Within r²SCAN+rVV10, the band of the Si-O stretch of OH bonded to Si (mixed with the bend of OH bonded to Si; motion of the slab's own bonds; the lower in wavenumber of 2 such; 2 modes per cell) at the reacting site after the step O-H* + HfCp2Me2 → O-Hf(C5H5)2Me* + CH4 on α-cristobalite SiO2(101) with 4.9 single silanols per nm² (1.6 nm² cell) (remark: not checked against measurements; the product may have lower forms) is found to have an infrared band strength per cell for out-of-plane polarisation of 18 km/mol.